First-principles data

SnCO4 (No. 3) by HSE06@PBE → calculated band gap 3.47 eV
PbSi3C4 (P3m1), +1.5% uniaxial strain along [11-20], other dimensions held by GFN1-xTB (tight binding) → energy relative to the unstrained cell 2.916 meV/atom, uniaxial stress, positive in tension 4.877 GPa
ordered Hf1.5Zr0.5N (No. 38), P = 10 GPa by PW91 → density of states within about 0.2 eV of the Fermi level 0.436 states/eV per atom
YInN2 (No. 164), at the lattice parameters of YScN2 by GGA-PBEsol → calculated smallest direct gap 0.832 eV
lutetium orthoniobate (LuNbO4) (No. 115) by PBE+rVV10L → volume 11.4 Å³ per atom
Mg4As2S (No. 123) by MACE-MPA-0 (machine-learned potential) → elastic constant C44 25.14 GPa
Hg2Cd3S2Se3 (R3m) by PET-OMat-S (machine-learned potential) → formation energy -0.43 eV per atom
aluminum(III) oxide (Al2O3) (No. 160), uniaxial [0001] strain of +1.6% by GGA-PBE → lattice constant a 3.028 Å, lattice constant c 17.78 Å, density 3.599 g/cm³, mean distance to the nearest neighbour 1.887 Å, shortest distance from Al to its first shell of neighbours 1.748 Å, longest distance from Al to its first shell of neighbours 2.022 Å; vs experimental value: unstrained Al2O3 (α (corundum), R-3c): density = 3.96 g/cm³ (ceramic, 99.9% pure)